DFT results

Formula; Space group; Case; Method; Remark; CBM effective mass [m_0]; measured
PbSnSeTe; P63mc; -; DFT-LDA; -; 0.29; -
triclinic C4Cl4S3; P-1, #2; under an applied pressure of 1.5 GPa; r²SCAN+D3(BJ); -; 1.70; -
InSiTe3; -; sheet, -1.5% biaxial strain in its plane; GLLB-SC; -; 0.35; -
rhombohedral NaScTi2O6; R3, #146; at the lattice parameters of NaScPb2O6; WC; doubtful; 2.80; -
Al6Se5S; P3m1; at 0.5 GPa; PBEsol+D3(BJ); -; 0.47; -
MgSnF6; Fm-3m; -; TASK; -; 0.84; -
SiC; P3m1; -2% uniaxial strain along [1-100]; PBEsol+D3(BJ); -; 0.35; unstrained SiC (α, P63mc): electron mass 0.6 m_e (averaged effective mass)
cubic Cs2InBiBr6; Fm-3m, #225; +2% (001) biaxial strain; DFT (r2SCAN); -; 0.20; -
trigonal HfSn4Se10; P-3m1, #164; -; rev-vdW-DF2; -; 0.39; -
orthorhombic Si2CN4; Aea2, #41; -3% (010) biaxial strain; hybrid DFT (HSE06); -; 0.85; -
α-CF4; C2/c; -; DFT-LDA; -; 1.52; -
K2Na2PoSe; P4/nmm; -; DFT (r2SCAN); -; 0.22; -